Calculated properties

* CCH(O)CH₂CH₂CCHCH₂CH₂ ring adsorbed on Ir(111): rev-vdW-DF2 shortest O–Ir bond length between adsorbate and surface 1.97 Å, shortest C–Ir bond length between adsorbate and surface 2.08 Å, shortest H–Ir bond length between adsorbate and surface 1.93 Å, d_O–C of the adsorbed species 1.41 Å, largest C-C bond length inside the adsorbate 1.55 Å, d_C–H of the adsorbed species 1.15 Å